[r²SCAN] ordered Na₀.₅Li₀.₅Se [P3m1, no. 156]: volume = 22.6 Å³ per atom
[GW (G₀W₀@PBE)] ZnHgSSe [P3m1, no. 156]: calculated band gap = 0.80 eV